Computed values

α-cristobalite SiO2(101) with a single-silanol density of 4.9 nm⁻², band of the C-C stretch of CH bonded to two C and Hf (the lower in wavenumber of 2 such; one mode per cell) at the reacting site after the step O-H* + Hf(MeCp)2Me(OMe) → O-Hf(MeCp)Me(OMe)* + MeCpH, slab model with a cell area of 1.6 nm² by rev-vdW-DF2 (remark: not checked against measurements; the product may have lower forms) -> IR intensity per cell from the dynamic dipole normal to the surface 0.0 km/mol